DFT results

Task: estimate the transition-state theory on optB88-vdW//r2SCAN+rVV10 result for MoO2Cl2 adsorbed on a full inhibitor layer of ethanol (bound by EtOH → C2H5O* + H*; 5.1 per nm²), less one molecule per cell, on bare C54 TiSi2(001) surface (surface cell area 1.57 nm²) (remark: not checked against measurements; the slab has a lower form; with estimated vibrations).
Answer: Arrhenius activation energy of molecular desorption (400 °C) 1.66 eV, log10 of the rate constant of molecular desorption in s⁻¹ (250 °C) 1.9, log10 of the rate constant of molecular desorption in s⁻¹ (400 °C) 5.5 and log10 of the rate constant of molecular desorption in s⁻¹ (550 °C) 7.7

Task: estimate the transition-state theory on rev-vdW-DF2//r2SCAN+rVV10 result for benzaldehyde adsorbed on amorphous Al2O3 with 7.2 OH per nm² (1.11 nm² cell) (remark: not checked against measurements; one patch of a glass that a learned potential made; the slab has a lower form).
Answer: Arrhenius activation energy of molecular desorption (250 °C) 0.96 eV, log10 of the rate constant of molecular desorption in s⁻¹ (150 °C) 6.4, log10 of the rate constant of molecular desorption in s⁻¹ (250 °C) 8.6, log10 of the rate constant of molecular desorption in s⁻¹ (350 °C) 10.1 and log10 of the rate constant of molecular desorption in s⁻¹ (450 °C) 11.1

Task: estimate the transition-state theory on r2SCAN+rVV10 result for bis(ethylcyclopentadienyl)ruthenium adsorbed on a full inhibitor layer of methanethiol (bound by MeSH → CH3S* + ½ H2; 6.1 per nm²) on bare Cu(111) (1.48 nm² cell) (remark: not checked against measurements; with estimated vibrations).
Answer: Arrhenius activation energy of molecular desorption (250 °C) 0.64 eV, log10 of the prefactor of molecular desorption in s⁻¹ (250 °C) 18.2, log10 of the rate constant of molecular desorption in s⁻¹ (150 °C) 10.6, log10 of the rate constant of molecular desorption in s⁻¹ (250 °C) 12.1 and log10 of the rate constant of molecular desorption in s⁻¹ (350 °C) 13.0

Task: estimate the transition-state theory on rev-vdW-DF2//r2SCAN+rVV10 result for HfCl4 adsorbed on a full inhibitor layer of trichloro(propyl)silane (bound by Si(nPr)Cl3 → SiC3H7Cl* + 2 Cl*; 1.3 per nm²) on clean Ru(0001) (surface cell area 1.57 nm²) (remark: not checked against measurements; the inhibitors move aside, over an unknown barrier; with estimated vibrations).
Answer: Arrhenius activation energy of molecular desorption (250 °C) 1.93 eV, log10 of the rate constant of molecular desorption in s⁻¹ (150 °C) -5.4, log10 of the rate constant of molecular desorption in s⁻¹ (250 °C) -1.0 and log10 of the rate constant of molecular desorption in s⁻¹ (350 °C) 2.0

Task: estimate the transition-state theory on r2SCAN+rVV10 result for chlorotrimethylsilane adsorbed on model SiOCH: methylated a-SiO2, 2.8 Si-CH3 nm⁻², 1.4 OH nm⁻² (surface cell area 1.45 nm²) (remark: not checked against measurements; one patch of a glass that a learned potential made; the slab may have a lower form).
Answer: Arrhenius activation energy of molecular desorption (250 °C) 0.50 eV, log10 of the prefactor of molecular desorption in s⁻¹ (250 °C) 16.3, log10 of the rate constant of molecular desorption in s⁻¹ (150 °C) 10.3, log10 of the rate constant of molecular desorption in s⁻¹ (250 °C) 11.5, log10 of the rate constant of molecular desorption in s⁻¹ (350 °C) 12.2 and log10 of the rate constant of molecular desorption in s⁻¹ (450 °C) 12.8

Task: estimate the transition-state theory on HSE06-D3(BJ)//r2SCAN+rVV10 result for MoCl5 adsorbed on a full inhibitor layer of butanethiol (bound by BuSH + OH* → C4H9S* + H2O; 3.3 per nm²) on a-HfO2 with a surface OH coverage of 6.7 per nm² (surface cell area 1.19 nm²) (remark: not checked against measurements; one patch of a glass that a learned potential made; with estimated vibrations).
Answer: Arrhenius activation energy of molecular desorption (400 °C) 1.67 eV, log10 of the rate constant of molecular desorption in s⁻¹ (250 °C) 3.0, log10 of the rate constant of molecular desorption in s⁻¹ (400 °C) 6.5 and log10 of the rate constant of molecular desorption in s⁻¹ (550 °C) 8.8

Task: estimate the transition-state theory on optB88-vdW//r2SCAN+rVV10 result for tricarbonyl(trimethylenemethane)ruthenium adsorbed on amorphous Si3N4 with 4.3×10¹⁴ cm⁻² NH2 and 4.3×10¹⁴ cm⁻² NH (surface cell area 1.16 nm²) (remark: not checked against measurements; one patch of a glass that a learned potential made; the slab has a lower form).
Answer: Arrhenius activation energy of molecular desorption (250 °C) 0.66 eV, log10 of the rate constant of molecular desorption in s⁻¹ (150 °C) 9.1, log10 of the rate constant of molecular desorption in s⁻¹ (250 °C) 10.6, log10 of the rate constant of molecular desorption in s⁻¹ (350 °C) 11.7 and log10 of the rate constant of molecular desorption in s⁻¹ (450 °C) 12.4

Task: estimate the transition-state theory on r2SCAN+rVV10 result for (cyclopentadienyl)trimethoxohafnium adsorbed on a full inhibitor layer of butanethiol (bound by BuSH → C4H9* + S* + ½ H2; 2.7 per nm²) on clean W(110) (surface cell area 1.48 nm²) (remark: not checked against measurements; with estimated vibrations).
Answer: Arrhenius activation energy of molecular desorption (250 °C) 0.78 eV, log10 of the prefactor of molecular desorption in s⁻¹ (250 °C) 18.3, log10 of the rate constant of molecular desorption in s⁻¹ (150 °C) 9.0, log10 of the rate constant of molecular desorption in s⁻¹ (250 °C) 10.8 and log10 of the rate constant of molecular desorption in s⁻¹ (350 °C) 12.0